Calculated properties

| Compound | System | Theory | Remark | Result |
|---|---|---|---|---|
| Ge(100)-(2×1) surface made up of H–Ge–Ge–OH dimers with all OH groups on one side of the row | band of the antisymmetric N-C stretch of CH3 bonded to N (3 modes per cell) at the reacting site after the step O-H* + Hf(NMe2)4 → O-Hf(NMe2)3* + HNMe2, in-plane cell area of 1.3 nm² | r2SCAN+rVV10 | the product may have lower forms | harmonic wavenumber of the band's lowest mode 1170 cm-1; harmonic wavenumber of the band's highest mode 1181 cm-1 |
| alpha-cristobalite SiO2 (101) surface carrying 4.9 × 10¹⁴ single silanols/cm² | band of the symmetric Ga-C stretch of CH3 bonded to Ga (mixed with the Ga-O stretch of O bonded to Ga and Si; motion of the slab's own bonds; 2 modes per cell) at the reacting site after the step O-H* + GaMe3 → O-GaMe2* + CH4, in-plane cell area of 1.6 nm² | r2SCAN+rVV10 | such values missed their lab check in r2SCAN+rVV10; the product may have lower forms; less sure, as it couples to atoms that were held | harmonic wavenumber of the band's lowest mode 539 cm-1; harmonic wavenumber of the band's highest mode 563 cm-1; harmonic wavenumber (as seen by a field normal to the surface) 558 cm-1; harmonic wavenumber (as seen by a field parallel to the surface) 549 cm-1 |